DFT results

[HSE06] CaGeO3 perovskite [Pnma], Er substituting for Ca (ErCa), sublattice concentration 1/8 (remark: doubtful): computed widest gap near the Fermi level = 3.596 eV, net spin moment of the cell = 2.75 μB, largest spin moment on one atom = 2.950 μB
[r²SCAN] TiTa2W8(1 0 0) surface [C2/m], film thickness 15.6 Å: mean distance to the nearest neighbour = 2.708 Å, distance between the film's outermost nuclei = 14.64 Å, shortest distance between two atoms = 2.665 Å
[rVV10] ZrSn4S6Se4 [P3m1], P substituting for S (PS) (site 4 of 6), sublattice concentration 1/18 (remark: doubtful: the cell isn't fully relaxed): substitution energy = 1.92 eV
[LDA] ordered Cd0.5Zn0.5O(0 1 0) surface [Pna2_1], film thickness 3.4 Å: computed band gap = 1.77 eV
[HSE06] Ag2Cr2SiS6 [C2/m] (remark: not the ground state): computed band gap = 1.79 eV
[r²SCAN] Cs3RbKNaAs2 [P3m1]: volume = 41.5 Å³/atom
[r²SCAN] CrMoPt6 [P-6m2] (remark: doubtful: two programs disagree under PBEsol): density of states within about 0.4 eV of the Fermi level = 1.030 states/eV per atom, largest spin moment on one atom = 3.357 μB, energy of mixing from MoPt3 and CrPt3 in the P63/mmc structure = -20.09 meV/atom
[PBEsol] Cs2PtF4Br2 [I4/mmm]: hole mass (harmonic mean over directions) = 1.616 m_e
[LDA] La6Sn2NO [Fm-3m], C substituting for O (CO), sublattice concentration 1/4 (remark: doubtful): density of states within about 0.4 eV of the Fermi level = 0.637 states/eV per atom
[PBEsol] β-TeO3, Y substituting for Te (YTe), sublattice concentration 1/8: net spin moment of the cell = 3 μB, largest spin moment on one atom = 0.242 μB
[r²SCAN+SOC] HfTaGe [I4/mmm]: density of states within about 0.4 eV of the Fermi level = 0.422 states/eV per atom
[optB88-vdW] LaPt2PdSi2 [C2/m], Ir substituting for Pt (IrPt), sublattice concentration 1/8 (remark: doubtful: it includes the strain energy of another functional's geometry): substitution energy = 0.06 eV
[LDA] La3Ni4Si2(0 1 0) surface [C2/m], film thickness 8.0 Å (remark: doubtful: it includes the strain energy of another functional's geometry): surface energy = 1.63 J/m2
[HSE06] YUBi2 [P4/mmm]: net magnetic moment = 0.70 μB/atom
[SCAN+rVV10] Y3Au7Ga4 [P-1], Hg substituting for Ga (HgGa) (5-fold site), sublattice concentration 1/8 (remark: doubtful: it includes the strain energy of another functional's geometry): substitution energy = 1.09 eV
[PBEsol] Ta3Sn [Pm-3n], Ni substituting for Sn, 1 in 8: density of states within about 0.4 eV of the Fermi level = 1.057 states/eV per atom
[PBEsol] Ca3Mg2Ag [P4/mmm], Zn substituting for Mg, 1 in 8: density of states within about 0.4 eV of the Fermi level = 0.752 states/eV per atom
[MEAM (force field)] MnFe2Co3Ni4 [Pmm2]: bulk modulus = 189 GPa
[PBEsol] HfTi2SiO8 [Cmm2], (100) surface, 9.6 Å film: surface energy = 0.93 J/m2
[r²SCAN] ordered Ti5Ge1.5Si1.5 [Amm2]: lattice constant a = 5.156 Å, lattice constant b = 12.98 Å, lattice constant c = 7.495 Å
[HSEsol] YbMgSn [P-62m], (10-10) surface, 19.5 Å film: computed band gap = 0.00 eV
[vdW-DF-C09] Ti2ZrMoSe3S5 [Cm]: density of states within about 0.4 eV of the Fermi level = 0.513 states/eV per atom, spin polarisation near the Fermi level = 12.18 %, largest spin moment on one atom = 0.779 μB
[PBEsol+SOC] NaCl-type NpAs(0 0 1) surface, film thickness 5.7 Å: net magnetic moment = 1.77 μB/atom
[PET-OMat-S (machine-learned potential)] ordered Sc2Te0.75Se0.25 [Amm2]: bulk modulus = 70 GPa